Simulation summary

| compound | symmetry | system | theory | remark | result |
|---|---|---|---|---|---|
| tantalum nitride (Ta2N) | P-31m, No. 162 | interstitial ruthenium atom | optB86b-vdW on r2SCAN geometries | not checked against measurements; a lower, disordered structure isn't counted | heat of solution of Ru from bulk ruthenium 6.52 eV |
| amorphous carbon hydrogenated to 36 at.% H (model composition C96H54) | - | one CH4 molecule, at the minimum-energy site of one simulation cell, centre 2.63 Å from the closest atom of the guest-free glass, closest contact H···H = 2.10 Å | r2SCAN on r2SCAN+rVV10 geometries | not checked against measurements; the glass is a bond-switching model | solution energy E_sol (gas-phase reference, negative = bound) 0.00 eV |